First-principles data

| Formula | Space group | Method | Result |
|---|---|---|---|
| NaPbLaBr6 | P-31c, no. 163 | r2SCAN shifted to the HSE06 gap with spin–orbit coupling | ordinary-ray index of refraction at a wavelength of 589 nm 2.04; real part of the refractive index for E ∥ c at 589 nm 2.02 |
| HgNp2I6 | P-31m, no. 162 | r2SCAN+rVV10 shifted to the HSE06 gap | ordinary-ray index of refraction at a wavelength of 589 nm 2.19; real part of the refractive index for E ∥ c at 589 nm 2.12 |
| NaTlP2O6 | C2/c, no. 15 | r2SCAN shifted to the HSE06 gap | refractive index at 19° from [001] at a wavelength of 589 nm 1.71; index of refraction along b at a wavelength of 589 nm 1.72; refractive index at 589 nm for light polarized at 22° to a 1.74 |
| Ca2TaMoO6 | C2/m, no. 12 | r2SCAN+U shifted to the HSE06 gap | refractive index at 589 nm for light polarized at 25° to a 2.32; 589 nm refractive index along an indicatrix axis inclined at 27° to b 2.35; refractive index at 29° from [001] at a wavelength of 589 nm 2.37 |
| Mg2MnAsO6 | P1, no. 1 | r2SCAN+U shifted to the HSE06 gap | 589 nm refractive index along an indicatrix axis inclined at 59° to b 1.92; refractive index at 8° from [001] at a wavelength of 589 nm 2.12; refractive index at 589 nm for light polarized at 22° to a 2.13 |
| IrAsP | P2_1/c, no. 14 | r2SCAN shifted to the HSE06 gap | index of refraction along b at a wavelength of 589 nm 4.39; refractive index at 21° from [001] at a wavelength of 589 nm 4.68; refractive index at 589 nm for light polarized at 44° to a 4.98 |
| FrGaHP3O10 | C2, no. 5 | r2SCAN shifted to the HSE06 gap | refractive index at 55° from [001] at a wavelength of 589 nm 1.57; index of refraction along b at a wavelength of 589 nm 1.58; refractive index at 589 nm for light polarized at 34° to a 1.60 |
| C16H14N4O5 | P-1, no. 2 | r2SCAN+rVV10 shifted to the HSE06 gap | refractive index at 31° from [001] at a wavelength of 589 nm 1.77; refractive index at 589 nm for light polarized at 20° to a 1.85; 589 nm refractive index along an indicatrix axis inclined at 40° to b 2.07 |
| K2Ac2RhO7 | R-3c | r2SCAN shifted to the HSE06 gap | ordinary-ray index of refraction at a wavelength of 589 nm 2.56; real part of the refractive index for E ∥ c at 589 nm 3.10 |
| V5O12 | C2, no. 5 | r2SCAN+U shifted to the HSE06 gap | refractive index at 589 nm for light polarized at 28° to a 2.15; index of refraction along b at a wavelength of 589 nm 2.24; refractive index at 48° from [001] at a wavelength of 589 nm 2.29 |
| C17H14Cl2O3 | P-1 | r2SCAN+rVV10 shifted to the HSE06 gap | refractive index at 589 nm for light polarized at 17° to a 1.64; refractive index at 22° from [001] at a wavelength of 589 nm 1.95; principal refractive index at 589 nm approximately along b* 2.65 |
| Cd2Br3F | C2/m | r2SCAN+rVV10 shifted to the HSE06 gap | refractive index approximately perpendicular to (001) at a wavelength of 589 nm 1.87; refractive index at 589 nm for light polarized at 9° to a 1.89; index of refraction along b at a wavelength of 589 nm 1.89 |
| Cs2U3ReO12 | R-3m, no. 166 | r2SCAN+U shifted to the HSE06 gap | ordinary-ray index of refraction at a wavelength of 589 nm 2.15; real part of the refractive index for E ∥ c at 589 nm 2.13 |
| Li2AgZnF6 | P1, no. 1 | r2SCAN shifted to the HSE06 gap | 589 nm refractive index along an indicatrix axis inclined at 58° to b 1.51; refractive index at 589 nm for light polarized at 25° to a 1.73; refractive index at 14° from [001] at a wavelength of 589 nm 1.74 |
| Cs2NaAlBr6 | P-3m1, no. 164 | r2SCAN+rVV10 shifted to the HSE06 gap | ordinary-ray index of refraction at a wavelength of 589 nm 1.81; real part of the refractive index for E ∥ c at 589 nm 1.80 |
| Ca2Bi2Se5 | P-3m1, no. 164 | r2SCAN+rVV10 shifted to the HSE06 gap | ordinary-ray index of refraction at a wavelength of 589 nm 3.85; real part of the refractive index for E ∥ c at 589 nm 3.46 |
| Mg14MnVO16 | Pmmm, no. 47 | r2SCAN+U shifted to the HSE06 gap | refractive index for 589 nm light polarised parallel to the a-axis 1.79; index of refraction along b at a wavelength of 589 nm 1.77; real part of the refractive index for E ∥ c at 589 nm 1.80 |
| LiFe3O4 | P-1, no. 2 | r2SCAN+U shifted to the HSE06 gap | refractive index at 43° from [001] at a wavelength of 589 nm 1.97; refractive index at 589 nm for light polarized at 43° to a 2.44; 589 nm refractive index along an indicatrix axis inclined at 46° to b 3.06 |
| BaP2TeS8 | R-3, no. 148 | r2SCAN shifted to the HSE06 gap | ordinary-ray index of refraction at a wavelength of 589 nm 4.35; real part of the refractive index for E ∥ c at 589 nm 4.73 |
| SrCrHO2 | P4/mmm, no. 123 | r2SCAN shifted to the HSE06 gap | ordinary-ray index of refraction at a wavelength of 589 nm 2.20; real part of the refractive index for E ∥ c at 589 nm 2.54 |
| MgCoTi(PO4)3 | R3c | r2SCAN+U shifted to the HSE06 gap | ordinary-ray index of refraction at a wavelength of 589 nm 1.92; real part of the refractive index for E ∥ c at 589 nm 1.89 |
| Cs3NpO4(OH)2·3H2O | C2/c, no. 15 | r2SCAN shifted to the HSE06 gap | refractive index at 589 nm for light polarized at 6° to a 1.62; index of refraction along b at a wavelength of 589 nm 1.72; refractive index approximately perpendicular to (001) at a wavelength of 589 nm 1.76 |
| MgFeCl5 | C2/c, no. 15 | r2SCAN+U+rVV10 shifted to the HSE06 gap | refractive index at 589 nm for light polarized at 29° to a 1.87; index of refraction along b at a wavelength of 589 nm 1.89; refractive index at 58° from [001] at a wavelength of 589 nm 1.92 |
| Cs2CeGe3O9 | P6_3/m, no. 176 | r2SCAN shifted to the HSE06 gap | ordinary-ray index of refraction at a wavelength of 589 nm 1.74; real part of the refractive index for E ∥ c at 589 nm 1.79 |
| TlScTe2 | R-3m, no. 166 | r2SCAN+rVV10 shifted to the HSE06 gap | ordinary-ray index of refraction at a wavelength of 589 nm 4.18; real part of the refractive index for E ∥ c at 589 nm 3.89 |
| Tl3Re2OBr10 | I4/mmm, no. 139 | r2SCAN+rVV10 shifted to the HSE06 gap | ordinary-ray index of refraction at a wavelength of 589 nm 2.67; real part of the refractive index for E ∥ c at 589 nm 3.14 |
| Bi2CuNbO6 | P2_1/c, no. 14 | r2SCAN shifted to the HSE06 gap | refractive index at 15° from [001] at a wavelength of 589 nm 2.63; index of refraction along b at a wavelength of 589 nm 2.64; refractive index at 589 nm for light polarized at 44° to a 2.75 |
| NaErO2 | R-3m, no. 166 | r2SCAN shifted to the HSE06 gap | ordinary-ray index of refraction at a wavelength of 589 nm 1.86; real part of the refractive index for E ∥ c at 589 nm 1.77 |
| NaBaSc(BO3)2 | R-3, no. 148 | r2SCAN shifted to the HSE06 gap | ordinary-ray index of refraction at a wavelength of 589 nm 1.77; real part of the refractive index for E ∥ c at 589 nm 1.71 |
| C25H25BrO5 | P1, no. 1 | r2SCAN+rVV10 shifted to the HSE06 gap | refractive index at 47° from [001] at a wavelength of 589 nm 1.62; principal refractive index at 589 nm approximately along b* 1.77; refractive index at 589 nm for light polarized at 32° to a 1.84 |
| Si2C3H6Cl4 | P-1 | r2SCAN+rVV10 shifted to the HSE06 gap | 589 nm refractive index along an indicatrix axis inclined at 43° to b 1.66; refractive index at 31° from [001] at a wavelength of 589 nm 1.70; refractive index at 589 nm for light polarized at 28° to a 1.71 |
| HgTcO4F | C2/m | r2SCAN+rVV10 shifted to the HSE06 gap | index of refraction at 589 nm for light polarized perpendicular to the ab-plane 2.02; index of refraction along b at a wavelength of 589 nm 2.05; refractive index for 589 nm light polarised parallel to the a-axis 2.09 |